ZnGa2SiSb4 (I-42m), carriers: both by a model fitted to full electron-phonon transport (PBEsol, on bands fitted to HSE06's, with spin-orbit coupling) (remark: not converged) → optimal orientation-averaged n-type S²σ from a model fitted to full e-ph matrix elements 63 μW/(cm K²)
α-PbO2-type SnO2, carriers: electrons by a model fitted to full electron-phonon transport (PBEsol, on bands fitted to HSE06's) → optimal orientation-averaged n-type S²σ from a model fitted to full e-ph matrix elements 4.5 μW/(cm K²)
Rb2Tl2PbO6 (C2/m) by a model fitted to full electron-phonon transport (PBEsol, on bands fitted to HSE06's) → optimal orientation-averaged n-type S²σ from a model fitted to full e-ph matrix elements 2.6 μW/(cm K²)
CuAlTe2 (Pmc21), carriers: electrons by a model fitted to full electron-phonon transport (PBEsol, on bands fitted to HSE06's, with spin-orbit coupling) (remark: not converged) → optimal orientation-averaged n-type S²σ from a model fitted to full e-ph matrix elements 25 μW/(cm K²)
SmBi3O6 (R3) by a model fitted to full electron-phonon transport (PBEsol, on bands fitted to HSE06's) → optimal orientation-averaged n-type S²σ from a model fitted to full e-ph matrix elements 7.7 μW/(cm K²)
CuCdZnAlTe4 (I-4), carriers: electrons by a model fitted to full electron-phonon transport (PBEsol, on bands fitted to HSE06's) → optimal orientation-averaged n-type S²σ from a model fitted to full e-ph matrix elements 9.6 μW/(cm K²)
In2GaAlSe4 (P3m1), carriers: electrons by a model fitted to full electron-phonon transport (PBEsol, on bands fitted to HSE06's) → optimal orientation-averaged n-type S²σ from a model fitted to full e-ph matrix elements 5.5 μW/(cm K²)
LiHoSe2 (R-3m), carriers: electrons by a model fitted to full electron-phonon transport (PBEsol, on bands fitted to HSE06's) → optimal orientation-averaged n-type S²σ from a model fitted to full e-ph matrix elements 11 μW/(cm K²)
AgCuAl2S4 (I-42m) by a model fitted to full electron-phonon transport (PBEsol, on bands fitted to HSE06's) → optimal orientation-averaged n-type S²σ from a model fitted to full e-ph matrix elements 6.9 μW/(cm K²)
CdZn3Te4 (P-43m), carriers: electrons by a model fitted to full electron-phonon transport (PBEsol, on bands fitted to HSE06's, with spin-orbit coupling) → optimal orientation-averaged n-type S²σ from a model fitted to full e-ph matrix elements 8.3 μW/(cm K²)
Na2PdH4 (I4/mmm), carriers: electrons by a model fitted to full electron-phonon transport (PBEsol, on bands fitted to HSE06's, with spin-orbit coupling) → optimal orientation-averaged n-type S²σ from a model fitted to full e-ph matrix elements 4.9 μW/(cm K²)
Cd2ZnSe2S (Cmc21) by a model fitted to full electron-phonon transport (PBEsol, on bands fitted to HSE06's) → optimal orientation-averaged n-type S²σ from a model fitted to full e-ph matrix elements 4.9 μW/(cm K²)